Crystal; Symmetry; Theory; Product of λ and the phonons' mean square energy [meV²]; Logarithmic mean energy of the phonons that couple in r2SCAN, with any correction for spin-orbit coupling [meV]
Pd2Te; Pnma; Eliashberg theory (on r2SCAN's linear response, with PBEsol's spin-orbit correction); 57; 7.3